NpIr₂Si₂ [P4/nmm], uniaxial ε_[001] = +2.25%, ε_⊥ = 0 by r²SCAN+SOC (remark: not the ground state) -> electronic DOS in a window of about ±0.2 eV centered on the Fermi energy 0.875 states/eV per atom, largest local spin magnetic moment μ_spin 3.428 μB, maximum absolute m_orb over all atomic sites 2.360 μB
W5Se2 [I4/mmm] by rev-vdW-DF2 -> computed E_g 0.00 eV
Mg₂ScIn₃ [Cmmm] by DFT (r2SCAN) -> mean atomic volume 22.1 Å^3/atom
SrAg₂GeS₂Se₂ [P1], (010) in-plane biaxial strain of -3%, no out-of-plane cell relaxation by DFT (r2SCAN) (remark: doubtful: the result may have an error that comes from the set-up or the analysis) -> first-shell S bond distance (max.) 2.724 Å
K₂NaTa₃O₉ [P-3m1] by hybrid DFT (HSE06) -> E_f -2.76 eV per atom
YNiIn [Pnma] by PET-OMat-S (machine-learned potential) -> G_Hill 28.85 GPa, Hill-averaged Young's modulus 77.79 GPa, relative energy vs. the P-62m polymorph 17.21 meV/atom, ν_VRH 0.348, longitudinal sound velocity v_l (polycrystalline) 4.164 km s⁻¹, polycrystalline transverse sound velocity 2.009 km s⁻¹
BaLa₂Ir [R-3m], fixed BaLa₂Co cell by vdW-DF-cx -> electronic DOS in a window of about ±0.2 eV centered on the Fermi energy 0.963 states/eV per atom, Fermi velocity averaged over the Fermi surface 3.201 10⁵ m/s
C₇H₆P₂ [P2₁] by HSE06+D3 -> mean atomic volume 12.3 Å^3/atom